{"formula": "(116) Hg2 Sc1 Sn1 surface", "sg": "I4/mmm, no. 139", "xc": "r2SCAN+rVV10", "work function [eV]": 3.92}
{"formula": "(104) ordered AuGa₁.₅Al₀.₅ surface", "sg": "P4/mmm, no. 123", "xc": "r²SCAN", "work function [eV]": 4.37}
{"formula": "(102) As2 Au1 P1 surface", "sg": "I-42d, no. 122", "xc": "r2SCAN+rVV10", "work function [eV]": 5.10}
{"formula": "TiMo2Mn2Ru4Zn2Sb", "sg": "I4/mmm", "case": "(100) surface", "xc": "r²SCAN", "work function [eV]": 4.48}